Calculated properties

We ran HSE06 on the point defect In_Cd in CdSnAsSb (#160) (1/7 substitution) and found that its mean density of states in a window of roughly ±0.4 eV centred on EF is 0.125 states/eV per atom. When the (100) surface of YIrPtSi2 (P4/nmm) (4.1 Å film) is calculated with PBEsol, the WF is 4.48 eV. When Tl2MnCl6 (#225) is calculated with HSE06, the theoretical electronic band gap is 1.48 eV. We ran r2SCAN on the (010) surface of PdAg5 (Cmmm) (12.0 Å film) and found that its surface energy σ is 1.02 J/m². When a ThAsS(101) slab (#129) (3.6 Å thick film) is calculated with HSE06, the mean density of states in a window of roughly ±0.2 eV centred on EF is 0.694 states/eV per atom. We ran PBEsol on CdZn3Se2Te2 (Amm2) and found that its theoretical max. energy gap near EF is 0.582 eV and its theoretical energy gap between occupied and unoccupied states is 0.582 eV. We ran r2SCAN on ordered PbSnSTe0.75Se0.25 (#8) and found that its formation energy from the elements is -0.46 eV per atom. We ran HSE06 on the point defect v_Al⁰ (site 7 of 8) in TiW2MoAl12 (#25) (32-atom simulation cell) and found that its mean density of states in a window of roughly ±0.4 eV centred on EF is 0.169 states/eV per atom. When YNpH4 (#123) is calculated with MACE-MPA-0 (machine-learned potential), the V/N is 12.1 Å³ per atom. When ordered Sc4CTe0.5Se0.5S (#12) is calculated with PBEsol, the V/N is 20.2 Å³ per atom. We ran r2SCAN on the point defect H_i⁰ in TaWMo2N4 (#164) (32-atom supercell, referenced to the pure elements) and found that its formation enthalpy is 1.55 eV. When ordered Sc3AsTe1.5Se0.5 (#2) is calculated with r2SCAN+SOC, the mean density of states in a window of roughly ±0.4 eV centred on EF is 0.509 states/eV per atom. When the point defect Zn_Al (site 3 of 4) in CdAl4As4S (#160) (1/16 substitution) is calculated with HSE06, the theoretical max. energy gap near EF is 1.910 eV and the theoretical energy gap between occupied and unoccupied states is 0.000 eV. When the point defect Te_Nb in ferroelectric lithium niobate (#161) (Te doping level: 25%) is calculated with SCAN, the max. atomic spin moment ms is 0.200 Bohr magnetons. When the point defect Sb_Mg in layered hexagonal MgMoN2 (1/8 substitution) is calculated with r2SCAN+rVV10 (remark: doubtful: it includes the strain energy of another functional's geometry), the substitution energy E_sub is 7.78 eV. We ran HSE06 on the point defect v_Hf⁰ in MgHfNi4 (#216) (24-atom simulation cell) and found that its mean density of states in a window of roughly ±0.4 eV centred on EF is 0.523 states/eV per atom.